DFT results

At the r²SCAN level, a CuZn contact to ZnO (10-10) shows an interface energy of 1.01 J/m².
At the r2SCAN+rVV10 with HSE06 band edges level, a film of orthorhombic PtGe2 (010) on tetragonal BaSrTi2O6 (110) [perovskite (100)] (remark: this method failed a lab check: a barrier's change between two metals on one substrate) shows an electron barrier of 0.13 eV and a hole barrier of 3.17 eV.
At the r²SCAN level, a-HfO2 with a largely disordered AlZn metal gate, with 4.5 interfacial O atoms per nm² (remark: a learned potential made the glass) shows a work function of the parted electrode of 4.814 eV.
At the r²SCAN level, a Ti2Pd contact to AlN (0001) shows an interface energy of 1.75 J/m².